First-principles data

We ran rev-vdW-DF2 on MoO2F2(ads) → MoOF2(ads) + O(ads) on Mo(110) at a F precoverage of 10.7 nm⁻² (1.12 nm² surface supercell) (remark: this method missed its lab check on clean surfaces' barriers; the layer rearranges into a higher form than its reference, and a lower one may exist; the layer has a lower arrangement that the search missed; only an estimate, as no saddle converged) and found that its forward barrier E_a,fwd, referenced to the adsorbed reactant is 0.25 eV.